DFT results

crystal	case	method	remark	¹⁷O quadrupolar coupling constant C_Q [MHz]	quadrupole asymmetry parameter η
InGaZnO4 with an amorphous structure	O atom (bonded to 1 Ga and 2 Zn; to 2 Ga and 2 Zn without the defect; 2.27 Å from the defect) at an O vacancy holding one H (charge +1; as H on metal; the missing O was bonded to 1 In, 1 Ga and 2 Zn; nearest metals Zn at 2.1 Å, Ga at 2.1 Å, In at 2.1 Å, Zn at 2.3 Å and Zn at 3.3 Å)	r²SCAN	such values missed their lab check; a learned potential made the glass; the sign means little, as η is near 1	4.16	0.90